Calculated properties

DFT (r2SCAN) gives an O atom (bonded to 1 In and 3 Zn; 3.06 Å from the defect) at interstitial H (charge -1; as a hydroxyl; nearest metals Zn at 2.1 Å, Ga at 2.3 Å, Ga at 2.5 Å, In at 2.9 Å and In at 3.2 Å) in amorphous InGaZnO4 (cooled at 270 K/ps) (remark: not checked against measurements; a learned potential made the glass; metals trap two of the electrons, and in HSE06 such forms are almost never as stable as charge +1; includes a lasting rearrangement of the glass; without the cell's charged background, about 0.2 eV higher per unit of positive charge; with the core hole its sign may differ) an initial-state O 1s core-level binding energy shift relative to the O average in the defect-free film of -0.10 eV and an initial-state contribution to the O 1s binding energy shift, referenced to the same atom with no defect present of 0.05 eV.
DFT (r2SCAN) gives an O atom (bonded to 2 In and 1 Ga; 3.49 Å from the defect) at an O vacancy holding one H (charge -1; as H on metal; the missing O was bonded to 2 In and 2 Zn; nearest metals Zn at 1.5 Å, Zn at 2.1 Å, In at 2.5 Å, In at 2.5 Å and In at 2.9 Å) in amorphous mixed oxide of indium, gallium and zinc in the atomic proportions 2:1:1 (remark: not checked against measurements; a learned potential made the glass; it may ionize in a larger cell; metals trap two of the electrons, and in HSE06 such forms are almost never as stable as charge +1; includes a lasting rearrangement of the glass; without the cell's charged background, about 0.2 eV higher per unit of positive charge; with the core hole its sign may differ) an initial-state O 1s core-level binding energy shift relative to the O average in the defect-free film of -0.25 eV and an initial-state contribution to the O 1s binding energy shift, referenced to the same atom with no defect present of 0.02 eV.
DFT (r2SCAN) gives an O atom (bonded to 4 In; 3.34 Å from the defect) at an O vacancy holding one H (charge +1; as H on metal; the missing O was bonded to 3 In; nearest metals In at 1.9 Å, In at 2.2 Å, In at 2.8 Å, In at 3.3 Å and In at 3.6 Å) in amorphous mixed oxide of indium, gallium and zinc in the atomic proportions 10:1:1 (remark: not checked against measurements; a learned potential made the glass; without the cell's charged background, about 0.2 eV higher per unit of positive charge; with the core hole its sign may differ) an initial-state O 1s core-level binding energy shift relative to the O average in the defect-free film of 0.36 eV and an initial-state contribution to the O 1s binding energy shift, referenced to the same atom with no defect present of 0.23 eV.
DFT (r2SCAN) gives an O atom (bonded to 2 In and 1 Ga; 3.53 Å from the defect) at interstitial H (charge -1; as a hydroxyl; nearest metals In at 2.5 Å, In at 2.6 Å, In at 2.8 Å, Zn at 2.8 Å and Ga at 3.0 Å) in amorphous In-Ga-Zn oxide (In:Ga:Zn = 1:1:2) (remark: not checked against measurements; a learned potential made the glass; metals trap two of the electrons, and in HSE06 such forms are almost never as stable as charge +1; includes a lasting rearrangement of the glass; without the cell's charged background, about 0.2 eV higher per unit of positive charge; with the core hole its sign may differ) an initial-state O 1s core-level binding energy shift relative to the O average in the defect-free film of 0.28 eV and an initial-state contribution to the O 1s binding energy shift, referenced to the same atom with no defect present of 0.17 eV.